Calculated properties

Formula & Case & Functional & Remark & Overall reaction energy per atom removed [eV] \\
\hline
α-AlF$_3$(01$\bar{1}$2) (CN = 5 site) & reaction Al* + 3 F* + 2 Zn(C2H5)2(g) → Al vacancy + AlF(C2H5)2(g) + 2 ZnF(C2H5)(g) at a top Al atom (originally bonded to 5 F), simulation cell with a 1.92 nm² cross-section parallel to the surface & RPBE//r2SCAN+rVV10 & r2SCAN+rVV10 missed its lab check on which materials etch & 4.47 \\